Simulation summary

LaNiGa2 in Cmmm, orthorhombic | r2SCAN | E_form -0.67 eV atom⁻¹
CsHgBi in P63/mmc, hexagonal, (11-24) surface plane | RPBE (remark: relaxed again to a c axis 8% longer than its try's) | RPBE Ead(CO) -0.11 eV | RPBE Ead(COOH) -0.06 eV | E_ads(CO) − E_ads(COOH) (RPBE) -0.05 eV
La3Ga5O12 in Ia-3d, cubic | r2SCAN | calculated density 6.26 g/cc | formation energy with respect to competing phases -1 meV atom⁻¹ | cohesion energy 5.75 eV atom⁻¹
KMgBi in P4/nmm | r2SCAN+rVV10 | E_form -0.62 eV atom⁻¹
Hf2N2S in P-3m1, trigonal, (01-12) surface plane | r2SCAN+rVV10 | surface energy γ 1.47 J/m^2
Rh3BSb in P-1, triclinic | r2SCAN | calculated density 10.46 g/cc | formation energy with respect to competing phases 4 meV atom⁻¹ | cohesion energy 5.42 eV atom⁻¹ | DOS at EF 0.32 per eV per atom
Sc2Fe3Al in P63/mmc, hexagonal, (10-11) surface plane | r2SCAN | surface energy γ 1.96 J/m^2
Rb2Pd(BrO3)6 in R-3, rhombohedral, (10-11) surface plane, on: cation | r2SCAN | E_ads (CO, metal/metalloid ion site) -0.16 eV | E_ads (H2O, metal/metalloid ion site) -0.56 eV | adsorption energy difference (CO minus H2O) at a metal or metalloid cation site 0.40 eV
Zr2TcRu in Fm-3m, (110) surface | RPBE | hydrogen adsorption energy calculated with the RPBE functional -0.942 eV
Zn4TeSe3 in I-42m, tetragonal | G0W0 with spin-orbit coupling | theoretical E_gap 2.38 eV
Fe3Rh3Ge2 in Pmmm | r2SCAN | E_form -0.26 eV atom⁻¹
InSb3Se6 in P21/m | r2SCAN+rVV10 | E_form -0.29 eV atom⁻¹
LaCuIn5 in P4/mmm, tetragonal | r2SCAN | cell volume per atom 24.5 Å³ per atom
Ba7ZnW8O32 in P1, triclinic, spin-restricted | B3LYP | cell volume per atom 17.4 Å³ per atom
MgTi3Co4 in R-3m, (0001) surface | PET-MAD, on structures that it relaxed and DFT didn't (remark: on the Co side of (0001)) | MLIP activation barrier Ea for N2 dissociation from the gas phase at MLIP-optimized geometries 0.00 eV
Hf6Pt7Al16 in Fm-3m, cubic, (331) surface plane | r2SCAN | surface energy γ 1.87 J/m^2
Ag4Al7 in C2/m, monoclinic, (60-1) surface plane | r2SCAN | work function φ 4.05 eV
magnesite (MgCO3) | r2SCAN | E_form -2.21 eV atom⁻¹; vs measured: formation enthalpy -1112.9 kJ/mol, or -2.3069 eV/atom (298 K)
Ti4AlC3 in P63/mmc, hexagonal, (10-12) surface plane | r2SCAN | work function φ 3.50 eV
SrAs2S4 in P1, triclinic | HSE06 | theoretical minimum vertical gap between the valence and conduction bands 2.19 eV
Ba2Al3Si in Pmm2 | r2SCAN | magnetic moment per atom 0.00 μ_B/atom
hafnon (HfSiO4), (100) surface plane | r2SCAN | E_ads (H2O, metal/metalloid ion site) -1.11 eV | E_ads (CO, metal/metalloid ion site) -0.50 eV | adsorption energy difference (CO minus H2O) at a metal or metalloid cation site 0.61 eV
HoMgNi in Cmcm, orthorhombic | derived from r2SCAN, and from the RPA on the lowest face (on RPBE's orbitals, with r2SCAN's relaxation) | Gb/γs with b the interatomic spacing and γs from the RPA 9.94
Pr24Mg7Ir in P4/mmm, tetragonal | r2SCAN | E_form -0.03 eV atom⁻¹
Zr2Zn3Ga in Fmmm, orthorhombic | r2SCAN | theoretical E_gap 0.00 eV
TiNi15Si24 in P3m1, trigonal, (10-11) surface plane, spin-restricted | r2SCAN | surface energy γ 1.59 J/m^2
CuInSnS4 in P4122, tetragonal, (001) surface plane | r2SCAN+rVV10 | E_vac − E_VBM 5.72 eV
Ba4Ir3O10 in P21/c, monoclinic | r2SCAN | E_form -1.97 eV atom⁻¹
BiSbO4 in Pnna, orthorhombic | HSE06 | magnetic moment per atom 0.00 μ_B/atom
TiPdGe in Pnma, orthorhombic | r2SCAN | calculated density 8.12 g/cc | formation energy with respect to competing phases -77 meV atom⁻¹ | cohesion energy 4.96 eV atom⁻¹ | DOS at EF 0.11 per eV per atom
La4Mg3O9 in Cc, (100) surface | r2SCAN (remark: may be polar) | surface energy γ 0.97 J/m^2
MoGeAs in C2/m, monoclinic | r2SCAN | E_form -0.18 eV atom⁻¹